First-principles data

optB88-vdW//rev-vdW-DF2 run on the reaction Mo((CH3)3CN)2(N(CH3)2)2(g) + 2 SiH3N(CH3)2(g) → MoSi2(s) + 2 CH3C(CH2)CH3(g) + 4 CH3NCH2(g) + 6 H2(g) + N2(g) (remark: this method missed its lab check, putting depositions too far uphill) finished: reaction energy (electronic) = 5.62 eV, ΔG_rxn (200 °C, each gas at 1 bar) = -2.06 eV, ΔG_rxn (300 °C, each gas at 1 bar) = -3.41 eV, ΔG_rxn (400 °C, each gas at 1 bar) = -4.76 eV
r2SCAN+rVV10//rev-vdW-DF2 run on reaction Ru(Me-amd)2(CO)2(g) + 4 H2O(g) → Ru(s) + 4 HCN(g) + 6 CO(g) + 11 H2(g), Me-amd: N,N'-dimethylacetamidinate (remark: this method missed its lab check, putting depositions too far uphill) finished: reaction energy (electronic) = 17.84 eV, ΔG_rxn (200 °C, each gas at 1 bar) = 4.70 eV, ΔG_rxn (300 °C, each gas at 1 bar) = 2.55 eV, ΔG_rxn (400 °C, each gas at 1 bar) = 0.37 eV
r2SCAN+rVV10//rev-vdW-DF2 run on reaction 2 Ti(N(CH3)2)2Cl2(g) + 2 SiH4(g) → TiSi2(s) + TiCl4(g) + 4 CH3NCH2(g) + 6 H2(g) (remark: this method missed its lab check, putting depositions too far uphill) finished: reaction energy (electronic) = 6.26 eV, ΔG_rxn (200 °C, each gas at 1 bar) = 1.26 eV, ΔG_rxn (300 °C, each gas at 1 bar) = 0.39 eV, ΔG_rxn (400 °C, each gas at 1 bar) = -0.49 eV
rev-vdW-DF2 run on reaction WH2Cp2(g) + 13 O2(g) → W(s) + 10 CO2(g) + 6 H2O(g) (remark: this method missed its lab check, putting depositions too far uphill) finished: reaction energy (electronic) = -55.40 eV, ΔG_rxn (200 °C, each gas at 1 bar) = -56.04 eV, ΔG_rxn (300 °C, each gas at 1 bar) = -56.28 eV, ΔG_rxn (400 °C, each gas at 1 bar) = -56.53 eV
RPBE//rev-vdW-DF2 run on the reaction Ni(tmeda)Cl2(g) + CH3CH2OH(g) → Ni(s) + tmeda(g) + CH3CHO(g) + 2 HCl(g), tmeda: tetramethylethylenediamine (remark: this method missed its lab check, putting depositions too far uphill) finished: reaction energy (electronic) = 1.09 eV, ΔG_rxn (200 °C, each gas at 1 bar) = -0.81 eV, ΔG_rxn (300 °C, each gas at 1 bar) = -1.13 eV, ΔG_rxn (400 °C, each gas at 1 bar) = -1.45 eV
rev-vdW-DF2 run on reaction Ir(cod)Cp(g) + 67/4 O2(g) → Ir(s) + 12 CO2(g) + CO(g) + 17/2 H2O(g), cod: 1,5-cyclooctadiene (remark: this method missed its lab check, putting depositions too far uphill) finished: reaction energy (electronic) = -69.03 eV, ΔG_rxn (200 °C, each gas at 1 bar) = -71.25 eV, ΔG_rxn (300 °C, each gas at 1 bar) = -71.78 eV, ΔG_rxn (400 °C, each gas at 1 bar) = -72.32 eV
rev-vdW-DF2 run on reaction 19 Mo2N(s) + MoH2Cp2(g) → 10 Mo2C(s) + 19 MoN(s) + 6 H2(g) (remark: this method missed its lab check, putting depositions too far uphill) finished: reaction energy (electronic) = -7.18 eV, ΔG_rxn (200 °C, each gas at 1 bar) = -10.01 eV, ΔG_rxn (300 °C, each gas at 1 bar) = -10.34 eV, ΔG_rxn (400 °C, each gas at 1 bar) = -10.67 eV
optB88-vdW//rev-vdW-DF2 run on reaction 1/3 Ru3(CO)12(g) + 3/2 AlH(CH3)2(g) → RuAl(s) + 1/2 Al(CH3)3(g) + 4 CO(g) + 3/2 CH4(g) (remark: this method missed its lab check, putting depositions too far uphill) finished: reaction energy (electronic) = 0.37 eV, ΔG_rxn (200 °C, each gas at 1 bar) = -2.24 eV, ΔG_rxn (300 °C, each gas at 1 bar) = -2.77 eV, ΔG_rxn (400 °C, each gas at 1 bar) = -3.28 eV
r2SCAN+rVV10//rev-vdW-DF2 run on the reaction 1/3 [CuCl]3(g) + 1/4 (CH3)2NNH2(g) → Cu(s) + 1/4 CH2NH(g) + 1/4 HCN(g) + HCl(g) (remark: this method missed its lab check, putting depositions too far uphill) finished: reaction energy (electronic) = 0.29 eV, ΔG_rxn (200 °C, each gas at 1 bar) = -0.42 eV, ΔG_rxn (300 °C, each gas at 1 bar) = -0.54 eV, ΔG_rxn (400 °C, each gas at 1 bar) = -0.67 eV
r2SCAN+rVV10//rev-vdW-DF2 run on reaction Sc(MeCp)3(g) + SiH4(g) → ScSi(s) + 3 cyclo[C(CH2)CHCHCHCH](g) + 7/2 H2(g) (remark: this method missed its lab check, putting depositions too far uphill) finished: reaction energy (electronic) = 6.11 eV, ΔG_rxn (200 °C, each gas at 1 bar) = 2.65 eV, ΔG_rxn (300 °C, each gas at 1 bar) = 2.05 eV, ΔG_rxn (400 °C, each gas at 1 bar) = 1.44 eV
rev-vdW-DF2 run on reaction Pt(CH3)3Cp(g) + 8 NH3(g) → Pt(s) + 8 HCN(g) + 15 H2(g) (remark: this method missed its lab check, putting depositions too far uphill) finished: reaction energy (electronic) = 16.34 eV, ΔG_rxn (200 °C, each gas at 1 bar) = 4.44 eV, ΔG_rxn (300 °C, each gas at 1 bar) = 2.65 eV, ΔG_rxn (400 °C, each gas at 1 bar) = 0.82 eV
r2SCAN+rVV10//rev-vdW-DF2 run on reaction Sc(Me-amd)Cp2(g) + 25/4 [AlH(CH3)2]2(g) → Al3Sc(s) + 2 AlCp(g) + 15/2 Al(CH3)3(g) + C2H4(g) + 2 HCN(g) + 13/2 H2(g) + 5/2 CH4(g), Me-amd: N,N'-dimethylacetamidinate (remark: this method missed its lab check, putting depositions too far uphill) finished: reaction energy (electronic) = 11.79 eV, ΔG_rxn (200 °C, each gas at 1 bar) = 1.50 eV, ΔG_rxn (300 °C, each gas at 1 bar) = -0.45 eV, ΔG_rxn (400 °C, each gas at 1 bar) = -2.38 eV
optB88-vdW//rev-vdW-DF2 run on reaction Cu(hfac)(cod)(g) + 3 Al(CH3CH(CH2)CH3)3(g) → CuAl2(s) + Al(CH3CH(CH2)CH3)2(hfac)(g) + cod(g) + 7/2 CH3CH(CH3)CH3(g) + 7/2 CH3C(CH2)CH3(g), cod: 1,5-cyclooctadiene, hfac: hexafluoroacetylacetonate (remark: this method missed its lab check, putting depositions too far uphill) finished: reaction energy (electronic) = -2.10 eV, ΔG_rxn (200 °C, each gas at 1 bar) = -5.81 eV, ΔG_rxn (300 °C, each gas at 1 bar) = -6.55 eV, ΔG_rxn (400 °C, each gas at 1 bar) = -7.27 eV
RPBE//rev-vdW-DF2 run on the reaction ZrCl4(g) + 6 SiHCl3(g) → ZrSi2(s) + 4 SiCl4(g) + 6 HCl(g) (remark: this method missed its lab check, putting depositions too far uphill) finished: reaction energy (electronic) = 5.45 eV, ΔG_rxn (200 °C, each gas at 1 bar) = 4.00 eV, ΔG_rxn (300 °C, each gas at 1 bar) = 3.71 eV, ΔG_rxn (400 °C, each gas at 1 bar) = 3.43 eV
optB88-vdW//rev-vdW-DF2 run on reaction Ni(CH2CHCH2)2(g) + 2 SiH3CH3(g) → NiSi2(s) + 3 C2H4(g) + C2H2(g) + 4 H2(g) (remark: this method missed its lab check, putting depositions too far uphill) finished: reaction energy (electronic) = 2.51 eV, ΔG_rxn (200 °C, each gas at 1 bar) = -0.93 eV, ΔG_rxn (300 °C, each gas at 1 bar) = -1.55 eV, ΔG_rxn (400 °C, each gas at 1 bar) = -2.18 eV
r2SCAN+rVV10//rev-vdW-DF2 run on the reaction Hf(N(CH3)2)3Cp(g) + SiHCl3(g) → HfSi(s) + 7/2 C2H4(g) + 3 HCN(g) + CH4(g) + 3 HCl(g) (remark: this method missed its lab check, putting depositions too far uphill) finished: reaction energy (electronic) = 10.13 eV, ΔG_rxn (200 °C, each gas at 1 bar) = 3.29 eV, ΔG_rxn (300 °C, each gas at 1 bar) = 2.02 eV, ΔG_rxn (400 °C, each gas at 1 bar) = 0.76 eV